* Cu2CdSiSeTe3 in Cm: DFT-r2SCAN volume 26.5 Å³ per atom
* SrLi2O2 in I4_1/amd: DFT-PBEsol (remark: without LO-TO splitting) top optical phonon 754 cm⁻¹
* Hg3Ga3Sb2AsTe3 in Cm: rev-vdW-DF2 (remark: doubtful: it includes the strain energy of another functional's geometry) energy of formation -0.10 eV per atom
* Re3Si4 in I4/mmm, with the lattice vectors of Mn3Si4: DFT-r2SCAN (remark: without LO-TO splitting) top optical phonon 566 cm⁻¹
* Ga2IBr in C2/m: rVV10 (remark: without LO-TO splitting) top optical phonon 302 cm⁻¹
* Rb2PdF2I2 in Pmm2: optB88-vdW (remark: doubtful) hole mass (harmonic mean over directions) 1.236 m_e
* copper(II) sulfide in P6_3mc: AM05 density of states within about 0.4 eV of the Fermi level 0.785 states/eV per atom
* EuAl2GaSi in I4mm: DFT-PBEsol density of states within about 0.2 eV of the Fermi level 0.549 states/eV per atom, spin polarisation near the Fermi level 32.10 %, shear modulus (Hill average) 28.87 GPa, Young's modulus (Hill average) 76.50 GPa, elastic constant C11 98.42 GPa, elastic constant C12 59.12 GPa
* AuGaS2 in R-3m: DFT-r2SCAN hole mass (harmonic mean over directions) 0.551 m_e
* magnesium tin nitride in I-42d: DFT-PBEsol hole mass (harmonic mean over directions) 0.346 m_e
* ZnHg3SSeTe2 in Cm: DFT-r2SCAN highest zone-centre vibration of the computed cell 276.5 cm⁻¹, energy of mixing from Hg4SSeTe2 and Zn4SSeTe2 in the I-42m structure 1.894 meV/atom
* GaAlP2 in P-4m2, at a pressure of 6 GPa: DFT-r2SCAN lattice constant a 3.789 Å, lattice constant c 5.350 Å, density 3.430 g/cm³, mean distance to the nearest neighbour 2.319 Å, shortest distance from Ga to its first shell of neighbours 2.320 Å, longest distance from Ga to its first shell of neighbours 2.320 Å
* ScHfP2 in R-3m: PET-OMAD-S (machine-learned potential) elastic constant C44 105.9 GPa, Poisson's ratio (Hill average) 0.266, longitudinal speed of sound in a polycrystal 5.721 km/s, transverse speed of sound in a polycrystal 3.230 km/s, elastic Debye temperature 410.9 K
* BaZnGa2Al in I-4m2: SevenNet-0 (machine-learned potential) bulk modulus 41 GPa
* CuPdNi2Ge2 in P4mm: MACE-MPA-0 (machine-learned potential) (remark: doubtful: the cell is unstable against strain in DFT) elastic constant C11 142.5 GPa, elastic constant C12 125.6 GPa, elastic constant C13 101.1 GPa, elastic constant C33 189.0 GPa, elastic constant C44 -42.65 GPa
* Al4AsSb3 in Pmm2: rMS-RPBEl energy of formation -0.24 eV per atom